DFT results

LAK on r²SCAN geometries run on amorphous Ga2O3 (a-Ga2O3), Ga atom (bonded to 5 O; 2.94 Å from the defect) at an O vacancy holding one H (charge +1; as H on metal; the missing O was bonded to 3 Ga; nearest metals Ga at 1.9 Å, Ga at 2.2 Å, Ga at 2.6 Å, Ga at 2.7 Å and Ga at 2.9 Å) (remark: such values missed their lab check; a learned potential made the glass) finished: quadrupole interaction constant C_Q of the ⁷¹Ga nucleus = 17.1 MHz
r²SCAN run on a-In–Ga–Zn–O with cation ratio In:Ga:Zn = 2:3:1, Ga atom (bonded to 4 O; 2.40 Å from the defect) at an O vacancy (charge +2; the missing O was bonded to 1 In, 2 Ga and 1 Zn; nearest metals In at 2.0 Å, Ga at 2.0 Å, Zn at 2.2 Å, Ga at 2.4 Å and Ga at 3.4 Å) (remark: such values missed their lab check; a learned potential made the glass; includes a lasting rearrangement of the glass; the sign means little, as η is near 1) finished: quadrupole interaction constant C_Q of the ⁷¹Ga nucleus = -10.7 MHz, η (EFG) = 0.99